Calculated properties

With RPA+ on HSE06's orbitals, we obtain for C migration by the interstitial mechanism in GaP (zinc-blende, charge +2) an Em (3D) of 1.14 eV.

Calculations on vacancy-mediated nitrogen diffusion on the oxygen sublattice in rhombohedral LiTaO3 (q = +1) with RPA+ on r2SCAN's orbitals (remark: this method missed its lab check) yield a migration barrier in the (0 0 1) plane of 1.81 eV.

Calculations on hafnium hopping between interstitial positions in diamond-cubic C (q = 0) with RPA+ on HSE06's orbitals (remark: In earlier runs, with the minimum in another orientation, r2SCAN's value in the smaller cell differed from the larger cell's by 0.27 eV) yield an Em (3D) of 3.33 eV.

Calculations on tantalum hopping between interstitial positions in monoclinic ZrO2 (q = +2, unpaired electrons: 1) with RPA+ on HSE06's orbitals (remark: this method missed its lab check) yield a migration energy barrier in the [1 0 1] direction of 2.67 eV.

With HSE06 on a learned potential's paths, we obtain for gadolinium diffusion via vacancies in pyrochlore Gd2Sn2O7 (ion charge: 3, path: the easiest) an E_mig of 2.79 eV.

With CCSD(T) embedded in RPA+, we obtain for sodium hopping between interstitial positions in θ-Al2O3 (q = +1) (remark: this method missed its lab check) a migration energy barrier in the [0 1 0] direction of 0.40 eV.

With r2SCAN on a learned potential's paths, we obtain for copper diffusion via vacancies in tetragonal BiCuOTe [P4/nmm] (ion charge: 1, path: the easiest) an E_mig of 0.13 eV.

With RPA+ on r2SCAN's orbitals, we obtain for sodium hopping between interstitial positions in monoclinic HfO2 (q = +1) (remark: this method missed its lab check) a migration barrier in the (-1 0 2) plane of 2.76 eV.

Calculations on vacancy-mediated chromium diffusion on the tantalum sublattice in WC-type TaN with r²SCAN yield a migration barrier in the (0 0 1) plane of 3.22 eV, a maximum saddle-point energy of jumps in which the solute moves of 2.29 eV and an Em (3D, upper bound) of 4.24 eV.

Calculations on C migration by the interstitial mechanism in Y2O3 (bixbyite, charge +4) with r²SCAN (remark: this method missed its lab check) yield an Em (3D) of 2.04 eV.

With HSE06, we obtain for tin hopping between interstitial positions in β-Ga2O3 (q = +2) an energy barrier for migration along [0 1 0] of 1.08 eV.

Calculations on Ge migration by the vacancy mechanism in In2O3 (bixbyite, on In's site, paired with a vacancy of In, charge -2) with CCSD(T) embedded in RPA+ (remark: this method missed its lab check) yield an Em (3D) of 2.20 eV.

Calculations on vacancy-mediated tin diffusion on the silicon sublattice in diamond-cubic Si (q = 0) with HSE06 (remark: In r2SCAN, at the lowest form, the triplet lies only +0.04 eV from the closed shell before it relaxes, and it has a path only in the smaller cell; this method missed its lab check) yield an Em (3D) of 1.66 eV.

Calculations on tantalum hopping between interstitial positions in 3C-SiC (q = +4, unpaired electrons: 1) with HSE06 yield an Em (3D) of 2.45 eV.

Calculations on vacancy-mediated ruthenium diffusion on the titanium sublattice in hcp Ti with r²SCAN yield an Em (3D) of 0.73 eV, a maximum saddle-point energy of jumps in which the solute moves of 0.73 eV, an activation energy of the diffusion coefficient of 2.80 eV, an energy of vacancy formation of 2.34 eV and a solute-vacancy binding energy (positive = attractive) of 0.27 eV.

With RPA+ on HSE06's orbitals, we obtain for antimony hopping between interstitial positions in zinc-blende ZnSe (q = +3) (remark: this method missed its lab check) an Em (3D) of 0.35 eV.

With HSE06, we obtain for germanium hopping between interstitial positions in wurtzite GaN (q = +4) (remark: In r2SCAN a form with the displaced host atom further from the guest, or the host further rearranged, lies up to 0.5 eV below the lowest compact form; this method missed its lab check) a migration barrier in the (0 0 1) plane of 1.86 eV.

With RPA+ on r2SCAN's orbitals, we obtain for Ru migration by the interstitial mechanism in MoS2 (bulk 2H, charge 0) (remark: At the highest saddle the closed shell isn't the lowest electronic state; If the spin changes on the way, to 2 unpaired electrons, the barrier in r2SCAN could be as low as 0.87 eV; If the spin changes on the way, to 2 unpaired electrons, the barrier in HSE06 could be as low as 0.78 eV; r2SCAN's gap at that k-point is only 0.34 eV in one structure, and the RPA is unsure at small gaps; this method missed its lab check) a migration barrier in the (0 0 1) plane of 1.04 eV.

Calculations on nickel hopping between interstitial positions in cuprite Cu2O (q = +1, unpaired electrons: 1) with RPA+ on r2SCAN's orbitals (remark: r2SCAN's gap at that k-point is only 0.39 eV in one structure, and the RPA is unsure at small gaps; this method missed its lab check) yield an Em (3D) of 0.44 eV.

Calculations on silver hopping between interstitial positions in zinc-blende ZnS (q = +1) with RPA+ on r2SCAN's orbitals (remark: this method missed its lab check) yield an Em (3D) of 0.33 eV.

Calculations on vanadium hopping between interstitial positions in garnet Y3Al5O12 (q = +4, unpaired electrons: 1) with HSE06 (remark: In r2SCAN a form with the displaced host atom further from the guest, or the host further rearranged, lies up to 0.2 eV below the lowest compact form) yield an Em (3D) of 1.04 eV.

With r2SCAN on a learned potential's paths, we obtain for zinc diffusion via vacancies in rhombohedral ZnIn2SnO6 [R3] (ion charge: 2, path: the easiest) an E_mig of 3.44 eV.

With RPA+ on HSE06's orbitals, we obtain for Ca migration by the interstitial mechanism in GaAs (zinc-blende, charge +2) an Em (3D) of 1.52 eV.

Calculations on copper hopping between interstitial positions in zinc-blende InP (q = +1) with r²SCAN yield an Em (3D) of 0.75 eV.

Calculations on nickel diffusion via vacancies in alpha-Ni2SiO4 (ion charge: 2, path: the easiest) with HSE06 on a learned potential's paths yield an E_mig of 1.01 eV.

Calculations on bromine hopping between interstitial positions in diamond-cubic Ge (q = +1) with r²SCAN (remark: not checked against measurements) yield an Em (3D) of 1.66 eV.

With HSE06 on a learned potential's paths, we obtain for lanthanum diffusion via vacancies in orthorhombic LaYO3 (ion charge: 3, path: the easiest) an E_mig of 3.08 eV.

With r²SCAN, we obtain for calcium hopping between interstitial positions in hexagonal La2O3 (q = +2) (remark: this method missed its lab check) a migration barrier in the (0 0 1) plane of 1.44 eV.

With HSE06, we obtain for vacancy-mediated nitrogen diffusion on the oxygen sublattice in rutile SnO2 (q = +1) (remark: this method missed its lab check) a migration energy barrier in the [0 0 1] direction of 2.10 eV.

Calculations on P migration by the vacancy mechanism in Ca3Al2P4 [C2/c] (charge: -3, path: the easiest) with r2SCAN on a learned potential's paths yield an E_mig of 0.90 eV.

With CCSD(T) embedded in RPA+, we obtain for vacancy-mediated oxygen diffusion on the nitrogen sublattice in β-Si3N4 (q = +2) (remark: At the highest saddle the closed shell isn't the lowest electronic state; A doubles amplitude reaches 0.16, so one determinant may be a poor start; this method missed its lab check) a migration energy barrier in the [0 0 1] direction of 5.29 eV.

With r²SCAN, we obtain for zinc hopping between interstitial positions in tetragonal SrTiO3 (q = +2) an Em (3D) of 0.73 eV.